Calculated properties

## hydroxylated α-Al₂O₃(0001) (15.3 bridging OH/nm²), Al atom (in C3H7AlO; bonded to O, and to 3 O of the surface) of the adsorbed product of the step O-H* + O-AlMe(OiPr)* → (O)2Al(OiPr)* + CH4 (earlier: AlMe2(OiPr) monomer binds at O-H and loses Me as CH4), at a coverage of 0.73/nm²
PBEsol ΔSCF on r2SCAN+rVV10 geometries results
remark: its lab check passed, but had no case like this; the product may have lower forms
core-level Al 2p3/2 binding-energy shift (relative to the substrate's own line): 0.21 eV